DFT results

Compound; Space group; Method; Lowest optical phonon at the zone centre (negative if imaginary) [cm⁻¹]; Mean lattice thermal conductivity at 300 K [W/(m K)]; Lattice thermal conductivity across the c axis at 300 K [W/(m K)]; Lattice thermal conductivity along the c axis at 300 K [W/(m K)]; Mean lattice thermal conductivity at 300 K with a single isotope of each element [W/(m K)]
ordered Hf₀.₅Zr₀.₅O₂; P4̄m2, No. 115; r2SCAN meta-GGA; 81.60; 3.730; 4.048; 3.095; 3.735